ωB97M-V//PBE0-D3(BJ) gives the gas-phase reaction HfCl4 → HfCl3 + Cl (remark: not checked against measurements) a ΔHr(T = 298 K) of 503.4 kJ/mol.

HISS gives the N_O defect in amorphous InGaZnO4 (at an O site originally bonded to Zn at 1.97 Å, In at 2.06 Å, In at 2.20 Å, In at 2.21 Å, Fermi level at the conduction band minimum, against ½N2 and ½O2) (remark: a learned potential made the glass; not checked against measurements, and a related check on crystals missed; a single hole may be bound too weakly; one site in one model) a formation energy at charge 0 of 5.04 eV.

HSE06 on r2SCAN geometries predicts that a Ga atom (neighbours O at 1.82, 1.84 and 1.85 Å; nearest metal In at 2.96 Å; 2.19 Å from the defect) at an O vacancy holding one H (charge 0; as H on metal; the missing O was bonded to 2 In and 2 Ga; nearest metals In at 1.7 Å, Zn at 1.8 Å, Ga at 2.2 Å, Ga at 3.2 Å and Ga at 3.6 Å) in amorphous phase of In-Ga-Zn-O with 2:3:1 cation stoichiometry (remark: a learned potential made the glass; it may ionize in a larger cell; this form is never the stable one in HSE06) has a l = 0 component of the spin population in the atom's PAW augmentation sphere of 0.034 electrons, a np↑ − np↓ within the atomic PAW sphere of 0.056 electrons and an on-site d spin population (PAW sphere) of 0.021 electrons.

PBE0-D3(BJ) gives the gas-phase reaction ZnMe(NEtMe) → ZnHMe + MeN=CHMe (remark: not checked against measurements) a 298 K reaction enthalpy of 95.9 kJ/mol and an entropy change of the reaction at 298 K and 1 bar of 142 J/(mol K).